Computed values

RPBE//rev-vdW-DF2 run on dissociation of surface-bound SiI2OC(CH3)(CHC(CH3)(O)) into surface-bound acetylacetonate (acac) and SiI2 on Ni/Si-terminated NiSi(010) (axes b < a < c), acac: acetylacetonate (remark: the saddle has no imaginary mode on a rigid slab; the barrier may be too low, as DFT didn't follow the whole path; may include a sideways shift of the top layer, which this method favours) finished: forward activation barrier from the adsorbed reactant = 1.16 eV
RPBE//rev-vdW-DF2 run on formation of SiHCl2* and H* from SiH2Cl2* on the Co/Si-terminated CoSi(100) slab with CO preadsorbed at a surface density of 3.4 nm⁻², 1.17 nm² cell finished: forward activation barrier from the adsorbed reactant = 0.32 eV, Ea of the reverse step, with the products adsorbed apart as the reference = 0.13 eV, transition-state energy relative to the gas-phase reactant = -0.37 eV
rev-vdW-DF2 run on reaction Ir(C2H4)2(Cp)* → Ir(C2H4)(Cp)* + C2H4* on Ir(211) precovered with 7.7 O per nm², 1.82 nm² cell (remark: this method missed its lab check on clean surfaces' barriers) finished: forward activation barrier from the adsorbed reactant = 0.89 eV, transition-state energy relative to the gas-phase reactant = -1.07 eV
RPBE//rev-vdW-DF2 run on surface reaction SiF4(a) → SiF3(a) + F(a) on the Si termination of tetragonal WSi2(112) in the presence of 9.6 preadsorbed F atoms per nm², 1.24 nm² cell (remark: the surface itself rearranges; may include a further rebuilding of the surface) finished: forward activation barrier from the adsorbed reactant = 2.76 eV, transition-state energy relative to the gas-phase reactant = 2.84 eV, transition-state destabilization relative to the clean surface, both energies referenced to the gas (positive = less stable) = 1.45 eV
optB88-vdW//rev-vdW-DF2 run on the reaction Al(C2H5)I2* → AlI2* + C2H5* on Al/Cu-terminated θ-CuAl2(101) (remark: the same calculation in rev-vdW-DF2 missed its lab check) finished: forward activation barrier from the adsorbed reactant = 0.64 eV, transition-state energy relative to the gas-phase reactant = -1.23 eV
optB88-vdW//rev-vdW-DF2 run on the reaction RuOF4* → RuF4* + O* on Ru(0001) precovered with 7.9 CO per nm², 1.02 nm² cell (remark: the same calculation in rev-vdW-DF2 missed its lab check on clean surfaces' barriers) finished: forward activation barrier from the adsorbed reactant = 0.15 eV, transition-state energy relative to the gas-phase reactant = -3.73 eV, transition-state destabilization relative to the clean surface, both energies referenced to the gas (positive = less stable) = 0.91 eV
optB88-vdW//rev-vdW-DF2 run on the reaction RhCp(CO)2* → RhCp(CO)* + CO* on Rh(100) (remark: the same calculation in rev-vdW-DF2 missed its lab check; an adsorbate's ring lies on the surface, and has nearly left its metal) finished: forward activation barrier from the adsorbed reactant = 0.14 eV
optB88-vdW//rev-vdW-DF2 run on elementary step HCOOH* → COOH* + H* on EtCp-covered Mo(110) (2.3 EtCp nm⁻²), 1.75 nm² cell (remark: the same calculation in rev-vdW-DF2 missed its lab check on clean surfaces' barriers; the barrier may be far too high, as the path may not begin at the reactant's lowest pose) finished: forward activation barrier from the adsorbed reactant = 0.51 eV, Ea of the reverse step, with the products adsorbed apart as the reference = 0.76 eV
r2SCAN+rVV10//rev-vdW-DF2 run on Si2Cl6* splitting into 2 SiCl3* on Si-terminated NbSi2(10-12) precovered with 7.8 Cl per nm², 1.53 nm² cell (remark: the same calculation in rev-vdW-DF2 missed its lab check on clean surfaces' barriers; the surface itself rearranges; the layer rearranges into a lower form than its reference; counts from the reactant's rearranged layer; the top may be too high, as its layer is in a higher form than the reactant's; only an estimate, as no saddle converged) finished: forward activation barrier from the adsorbed reactant = 5.08 eV
rev-vdW-DF2 run on the reaction cyclo[CH(SiH3)CHCHCHCH]* → cyclo[CH(SiH2)CHCHCHCH]* + H* on Si-terminated HfSi(210) (axes b < c < a) (remark: this method missed its lab check; the saddle has no imaginary mode on a rigid slab) finished: forward activation barrier from the adsorbed reactant = 0.20 eV, transition-state energy relative to the gas-phase reactant = -1.74 eV
RPBE//rev-vdW-DF2 run on reaction Ni(dmap)2* → Ni(CH3N(CH3)CH2C(CH3)O)(dmap)* + H* on Al/Ni-terminated NiAl(110) precovered with 7.3 CH3 per nm², 1.64 nm² cell, dmap: 1-dimethylamino-2-propoxide (remark: the reactant is unbound in this method, so this means little) finished: forward activation barrier from the adsorbed reactant = 2.10 eV
r2SCAN+rVV10//rev-vdW-DF2 run on the reaction Hf(N(CH3)2)2(NH2)(Cp)* → Hf(N(CH3)2)(NH2)(Cp)* + N(CH3)2* on Hf/N-terminated HfN(100) (remark: the same calculation in rev-vdW-DF2 missed its lab check) finished: forward activation barrier from the adsorbed reactant = 0.62 eV